DFT results

monoclinic Ni2 Te3 Zn1 (P2<sub>1</sub>/m); r2SCAN+rVV10; V/N 21.6 Å³ per atom
tetragonal Ba1 N2 Zr1 (P4/nmm); r2SCAN meta-GGA; V/N 18.3 Å³ per atom
hexagonal GeSb<sub>4</sub>Te<sub>7</sub> (P-3m1); r2SCAN+rVV10; V/N 31.7 Å³ per atom
ThCr2Si2-type BaRu<sub>2</sub>As<sub>2</sub>; r2SCAN meta-GGA; V/N 21.5 Å³ per atom